Simulation summary

At the r2SCAN level, B20 CoSi(001)/TiN(111) CSL heterointerface (Ti-terminated TiN) with interstitial H (one solute atom per 1.15 nm², matched at 6:15 surface cells, rotated by 0°, TiN strained by 1.5% and -2.4%) (remark: not checked against measurements; an idealized interface, with no sites tried inside the TiN; the host has moments that may be an artifact; the interface was relaxed in a higher electronic state; the conductor would break within itself first) shows a surface segregation energy of an interstitial solute from bulk CoSi onto the TiN fracture surface (< 0 when bound) of -2.23 eV.